crystal & space group & case & method & remark & result \\
\hline
AlBN₂ & R3m, rhombohedral & under 1.5 GPa pressure & SCAN0 & - & calculated E_g 5.6 eV \\
AsSb₃Se₄Te₂ & R3m, rhombohedral & - & HSE06 & doubtful: it includes the strain energy of another functional's geometry & formation energy from the elements -0.1 eV per atom \\
Fe₅Pt & Cmmm, orthorhombic & - & r2SCAN & - & D(E) averaged from about 0.2 eV below to about 0.2 eV above E_F 0.401 states/eV per atom; spin polarization ratio near the Fermi energy -35.42 %; highest spin moment of any atom 2.986 Bohr magnetons \\
V₅Ga & Cmmm, orthorhombic & - & MS-B86bl & - & formation energy from the elements -0.2 eV per atom \\